First-principles data

KZn2Bi4 (I4/mmm) by a learned potential, on a structure that the potential relaxed and DFT didn't -> volume by a learned potential, on a structure that it relaxed and DFT didn't 37.95 Å³ per atom, formation energy by a learned potential, on a structure that it relaxed and DFT didn't 0.033 eV per atom, energy above rivals by a learned potential, on a structure that it relaxed and DFT didn't 186 meV per atom
Rb5Na7Lu4F24 (#4) by DFT (r2SCAN) -> electronic permittivity 2.03, lowest optical vibration at Γ 18 cm⁻¹, highest vibration at Γ, with the longitudinal shift 527 cm⁻¹
LiCaCu2Sb2 (#164) by DFT (r2SCAN) -> density 5.72 g/cm³, energy above competing phases 19 meV/atom, cohesive energy 3.31 eV/atom, states at Fermi level 0.36 per eV per atom
hexagonal lanthanum sesquioxide by DD-r2SCANH with spin-orbit coupling -> excess of the least direct gap over the band gap by DD-r2SCANH 0.13 eV
LuAu2ScO4 (P2/m) by DFT (r2SCAN) -> electronic permittivity by r2SCAN 6.01
TiMo3B4 (#38) by PBEsol, Reuss's bound at 300 K -> Reuss bulk modulus at 300 K by PBEsol 294.1 GPa
Cs2Ba2CeO5 (C2) by DFT (r2SCAN) -> energy of formation -2.6 eV/atom
Ba2MgMoO6 (Fm-3m) by r2SCAN+U -> net moment 0.0 μB/atom
BaAuSn3 (I4mm) by DFT (r2SCAN) -> plasma energy in r2SCAN 4.48 eV, resistivity at 300 K of a square wire 8 nm wide in r2SCAN 32.5 μΩ cm, phonon-limited resistivity at 77 K by Ziman's formula in r2SCAN 4.30 μΩ cm, rise of the phonon-limited resistivity with temperature at 300 K in r2SCAN 0.34 % per K, Drude lifetime of the electrons at 300 K 12.0 fs, ratio of the highest to the lowest resistivity by direction in r2SCAN 5.55
W3Os4BeB2 (#127) by a learned potential, on a structure that the potential relaxed and DFT didn't -> volume by a learned potential, on a structure that it relaxed and DFT didn't 12.18 Å³ per atom, formation energy by a learned potential, on a structure that it relaxed and DFT didn't -0.096 eV per atom, energy above rivals by a learned potential, on a structure that it relaxed and DFT didn't 111 meV per atom
YbNiAl4 (#63) by DFT (r2SCAN) -> resistivity at 300 K of a square wire 8 nm wide in r2SCAN 16.4 μΩ cm
defect chalcopyrite cadmium indium telluride by at 0 K, r2SCAN+rVV10 -> largest clamped Pockels coefficient r 6.91 pm/V, largest clamped n³r 171.6 pm/V, clamped n³r over the permittivity along the field in the best direction 15.00 pm/V
Cs3NiH4F (#123) by r2SCAN+rVV10 -> density 4.22 g/cm³, energy above competing phases 22 meV/atom, cohesive energy 2.78 eV/atom
TaWTe2 (#174) by rev-vdW-DF2 -> volume 28 Å³/atom
CoRh2IrS6 (#148) by DFT (r2SCAN) -> energy of formation -0.5 eV/atom
hafnium trisulphide (#11) by r2SCAN+D4 -> density 5.52 g/cm³, energy above competing phases -32 meV/atom; vs experimental value: density = 5.7 g/cm³